DFT results

(0001) surface of β-Si3N4 bearing 6.0 NH2 and 6.0 NH per square nanometer, band of the scissor of NH2 bonded to two Si (one mode per cell) at the reacting site before the step N-MoF5* + NH3 → N-MoF4(NH2)* + HF (earlier: MoF6 binds at N-H and loses F as HF; one surface proton had also moved), cell area 1.5 nm² by rev-vdW-DF2 (remark: such values missed their lab check in r2SCAN+rVV10) → harm. freq. 1547 cm⁻¹
α-cristobalite SiO2(101) surface with 4.9 single silanol groups per nm², gain peak (mostly the O-H stretch of weakly hydrogen-bonded OH bonded to Si) in the infrared difference spectrum (after less before, reacting groups only, field normal to the surface, 20 cm-1 line width) of the step O-H* + Si(nPr)(OMe)3 → O-Si(nPr)(OMe)2* + MeOH, cell area 1.6 nm² by r²SCAN+rVV10 (remark: such values missed their lab check in r2SCAN+rVV10; the product may have lower forms) → harm. freq. 3734 cm⁻¹
H-covered Si(001)-2×1, band of the Ge-H stretch of GeH bonded to Ge and two Si (2 modes per cell) at the reacting site after the step H* + H* → H2(g) (with one atom from each of two neighbouring top atoms that aren't dimerised (GeH-H and GeH-H); each site atom also has an outer H), 2.4 nm² cell by r²SCAN+rVV10 (remark: the product may have lower forms) → intensity-weighted band centre (harmonic) 2074 cm⁻¹, anharmonic wavenumber estimated from a Morse potential 1993 cm⁻¹, harmonic frequency ω of the deuterated analog (D for H) 1476 cm⁻¹
hydroxylated (-111) surface of monoclinic HfO2 with 2.3 terminal OH/nm² and 2.3 bridging OH/nm², gain peak (mostly the antisymmetric deformation of CH3 bonded to N; the lower in wavenumber of 2 such) in the infrared difference spectrum (after less before, reacting groups only, field normal to the surface, 20 cm-1 line width) of the step O-H* + SiMe2(NMe2)2 → O-SiMe2(NMe2)* + HNMe2, cell area 1.3 nm² by r²SCAN+rVV10 (remark: such values missed their lab check in r2SCAN+rVV10; the product may have lower forms) → harm. freq. 1484 cm⁻¹
alpha-Al2O3 [R-3c], C on O's site next to C on O's site, charge -1, C1 symmetry, local vibrational mode: the 2nd highest of 2 by r2SCAN (remark: its lab check passed, but had no case like this; may lie within the host's longitudinal optical band) → harm. freq. 920 cm⁻¹, harmonic vibrational frequency with carbon-13 substituted for both of the defect's carbon-12 atoms 910 cm⁻¹, harmonic wavenumber ν̃ with a nearby oxygen-16 atom replaced by oxygen-18 908 cm⁻¹
4H-silicon carbide, (C_i + Ga_Si) complex, 4H polytype, charge -1, Cs symmetry, local vibrational mode: the 2nd highest of 2, in a phonon gap by r2SCAN (remark: its lab check passed, but had no case like this) → harm. freq. 657 cm⁻¹, vibrational frequency in the harmonic approximation with the defect's C labelled as ¹³C rather than ¹²C 654 cm⁻¹
wurtzite GaN [P63mc], B on Ga's site next to F on N's site, charge +2, Cs symmetry, local vibrational mode: the highest of 9 by PBEsol at r²SCAN's lattice → harm. freq. 940 cm⁻¹
diamond-cubic germanium, C_i, at the measured lattice, charge 0, Cs symmetry, local vibrational mode: the 3rd highest of 3 by RPBE (remark: the ground state's spin is unsure) → harmonic mode frequency ω (64-site supercell, Brillouin zone sampled at one point) 323 cm⁻¹
IGZO (InGaZnO4) [P2/m, #10], (Si_Ga + Al_Ga) complex, Ga and Zn ordered in rows, charge +1, C1 but nearly Cs symmetry, local vibrational mode: the 2nd highest of 6 by HSE06 at r²SCAN's lattice (remark: its lab check passed, but had no case like this) → harm. freq. 858 cm⁻¹
H/Si0.5Ge0.5(001)-(2×1) (covered except at the reacting site), band of the antisymmetric Si-H stretch of SiH3 bonded to Si (4 modes per cell) at the reacting site after the step Si2H6(g) → SiH3* + SiH3* (at the two atoms of one dimer (bare Si and bare Si)), cell area 2.5 nm² by rev-vdW-DF2 (remark: the product may have lower forms) → intensity-weighted band centre (harmonic) 2140 cm⁻¹